First-principles data

Formula, Symmetry, Case, Theory, Remark, Result
tetragonal LaZr₂Ga₂, I4/mmm, -, r2SCAN+SOC, -, DOS within ~0.4 eV of EF 1.073 states/eV per atom
monoclinic ordered HgSe₀.₂Te₀.₈, Cm, "(010) face, 9.1 Å thick film", HSE06 hybrid DFT, "doubtful: the cells may differ in a second way, such as a distortion that only some of them made, so their differences needn't come from the stated change", ionisation energy 5.41 eV
orthorhombic Zr₄Co₃Rh₃Ni₆, Fmmm, -, DFT (PBEsol), -, ρ_calc 9.449 g cm⁻³; average nearest-neighbour interatomic distance 2.609 Å; lattice constant a 7.534 Å; unit cell dimension b 7.598 Å; length of lattice vector c 14.77 Å; mean interatomic distance between rhodium and its 12 nearest neighbouring atoms 2.686 Å
monoclinic ordered Mg₀.₂Cd₀.₈S, Cm, "P replacing S (site 2 of 5), site fraction 1/15", DFT (PBEsol), -, maximum local spin moment 0.196 Bohr magnetons
ThP2S6, P42/m, "neutral O interstitial, 36-atom cell, from the pure elements", r2SCAN meta-GGA, -, defect formation energy -2.16 eV
LaB2C, R-3m, "Ta substituting for La (3-fold site), 1 in 6", HSE06 hybrid DFT, -, DOS within ~0.4 eV of EF 0.179 states/eV per atom
Y₃PtZn₃Si₂, -, "film, in (101̄0) orientation,, around 12 Å in thickness, indices relative to the ordered structure's axes, outermost Y exchanged for La", HSE12, -, calculated electronic band gap 0.00 eV
wurtzite-derived Zn₂SbN₃, Cmc2₁, -, PET-OMAD-S (machine-learned potential), -, G_VRH 66.19 GPa; E_VRH 171.7 GPa; ν_VRH 0.297; polycrystalline longitudinal sound velocity 6.014 km/s; S-wave velocity of the polycrystalline material 3.233 km/s; Debye temperature derived from elastic moduli 458.6 K
tetragonal Hf₅MnRh₄, P4/mmm, -, HSEsol, doubtful, DOS within ~0.2 eV of EF 0.662 states/eV per atom
Sc8AgGa2, C2/m, "neutral Sc vacancy (13-fold site), 33-atom cell, from the pure elements", HSE06 hybrid DFT, doubtful: it includes the strain energy of another functional's geometry, defect formation energy 0.41 eV
tetragonal VTaO₄, I4₁md, "Hf replacing Ta, site fraction 1/6", r2SCAN meta-GGA, -, lattice constant a 6.608 Å; length of lattice vector c 6.068 Å; average distance from the dopant site to its 6 nearest neighbors 2.075 Å; relative change in volume per atom 0.027 %
rhombohedral NiCu₂Al, R3m, "(112̄0) face, 5.2 Å thick film", HSE06 hybrid DFT, doubtful: it includes the strain energy of another functional's geometry, specific surface energy 1.52 J/m²
monoclinic Bi₂Sb₂S₃Te₃, Pm, -, HSE06+D3(BJ), doubtful: it includes the strain energy of another functional's geometry, E_f -0.25 eV atom⁻¹
InGaAl2S6, R3, -, DFT (PBEsol), -, compression modulus 95 GPa
orthorhombic SrAuIn, Pnma, "(010) face, 9.5 Å thick film", r2SCAN meta-GGA, -, average nearest-neighbour interatomic distance 2.934 Å; slab thickness between the outermost nuclei 7.338 Å; minimum atomic pair distance r_min 2.776 Å
monoclinic TaPtSe₃Te, Cm, "two-dimensional crystal, 4-layer stack", HSE06+D3(BJ), -, calculated electronic band gap 0.00 eV
LiY3, P63/mmc, -, HSE03, doubtful: the cell and its end members may not have kept one structure, ΔH_mix from the P63/mmc end members Li and Y 199.8 meV atom⁻¹
monoclinic AgZnInSe₃, Cm, -, DFT (PBEsol), -, E_f -0.45 eV atom⁻¹
rhombohedral Ba₃Cr₂O₈, R3̄m, "Sr replacing Ba (6-fold site), site fraction 1/6", DFT (PBEsol), -, substitution energy E_sub 0.23 eV
Ca4Co3NiO4, Fmmm, -, DFT (PBEsol), -, mean interatomic distance between cobalt and its 2 nearest neighbouring atoms 1.776 Å
monoclinic In₂Sn₂BiSb, Pm, -, HSE06 hybrid DFT, -, DOS within ~0.4 eV of EF 0.349 states/eV per atom
monoclinic Ti₂Pd₃, C2/m, "Ag replacing Ti, site fraction 1/12", DFT (PBEsol), -, DOS within ~0.4 eV of EF 0.816 states/eV per atom
CaRuSn, P4/nmm, "(100) surface, 9.0 Å film", HISS, -, calculated electronic band gap 0.00 eV
trigonal Ba₈CaSe₃Te₆, P31m, -, HSE06 hybrid DFT, -, E_f -2.08 eV atom⁻¹
Nb2V5Mo5, C2/m, -, v2-sregTM, -, DOS within ~0.4 eV of EF 0.929 states/eV per atom
monoclinic SrCa₂Zn₂, C2/m, "Ba replacing Sr, site fraction 1/5", r2SCAN meta-GGA, -, DOS within ~0.4 eV of EF 0.808 states/eV per atom
orthorhombic SrLa₂Mg₃Pd₆Hg₃, F222, -, DFT (PBEsol), -, DOS within ~0.4 eV of EF 0.485 states/eV per atom; ΔE_mix vs. I4̄m2 SrMgPd₂Hg and I4̄m2 LaMgPd₂Hg 4.239 meV atom⁻¹
orthorhombic Ba₂Sr₂O₃, Cmm2, -, AM05, doubtful: it includes the strain energy of another functional's geometry, ΔE_mix vs. P4̄3m Ba₄O₃ and P4̄3m Sr₄O₃ 10.22 meV atom⁻¹
monoclinic Pb₆S₅, C2/m, "(110) face, 17.6 Å thick film", N12, -, calculated electronic band gap 0.00 eV
tetragonal CaCoSi, P4/nmm, -, r2SCAN meta-GGA, -, DOS within ~0.4 eV of EF 0.530 states/eV per atom
orthorhombic Sr₂Pb₂SiGe, Pmn2₁, -, MACE-MPA-0 (machine-learned potential), -, G_VRH 11.18 GPa; E_VRH 30.58 GPa; largest normal-mode wavenumber at the simulation cell's Brillouin-zone center 184.6 1/cm; ΔE_mix vs. Pnma SrPbSi and Pnma SrPbGe -1.747 meV atom⁻¹; ν_VRH 0.367; polycrystalline longitudinal sound velocity 2.858 km/s
1T-PdSe₂, P3̄m1, "neutral Pd-on-Se antisite, cell size N_atoms = 27", WC, -, DOS within ~0.4 eV of EF 0.410 states/eV per atom